DFT results

HSE06 gives a (11-20)-oriented InZnMoF6 surface (P312, No. 149) (8.2 Å film) a surface energy γ of 0.46 J/m^2. SevenNet-l3i5 (machine-learned potential) gives a (010)-oriented Ga2Si2O7 surface (P21/c, No. 14) (9.4 Å film) a surface energy γ of 1.05 J/m^2. PET-OMAD-S (machine-learned potential) predicts that a (001)-oriented GaInS2 surface (C2/c, No. 15) (11.9 Å film) has a surface energy γ of 0.46 J/m^2. HSE06 gives a (100)-oriented WTi5Ge2Si2 surface (Cmmm, No. 65) (3.5 Å film) (remark: doubtful: it includes the strain energy of another functional's geometry) a surface energy γ of 1.93 J/m^2. HSE06 predicts that a (001)-oriented Al2GeO5 surface (Cmcm, No. 63) (9.4 Å film) has a surface energy γ of 1.42 J/m^2. BLYP predicts that a (010)-oriented TiSi2C3 surface (Imm2, No. 44) (9.6 Å film) (remark: doubtful: it includes the strain energy of another functional's geometry) has a surface energy γ of 2.13 J/m^2. PBEsol gives the (100) surface of MgMnGe (P4/nmm) (5.7 Å film) a surface energy γ of 1.49 J/m^2. HSE06 gives a (111)-oriented Al2Y6O surface (Fm-3m, No. 225) (5.5 Å film) (remark: doubtful: it includes the strain energy of another functional's geometry) a surface energy γ of 1.08 J/m^2. PET-OMat-S (machine-learned potential) gives a (100)-oriented Ni3V surface (Pmmn, No. 59) (6.1 Å film) a surface energy γ of 2.36 J/m^2. PET-MAD-S 1.6 (machine-learned potential) predicts that the (001) surface of BaSnF6 (Fm-3m) (9.1 Å film) has a surface energy γ of 0.25 J/m^2. PBEsol predicts that a (10-11)-oriented Co6LiGe6 surface (P6/mmm, No. 191) (3.7 Å film) has a surface energy γ of 1.69 J/m^2. BEEF-vdW predicts that the (100) surface of HfPt2Cu (Pmmn) (9.1 Å film) (remark: doubtful: it includes the strain energy of another functional's geometry) has a surface energy γ of 1.54 J/m^2.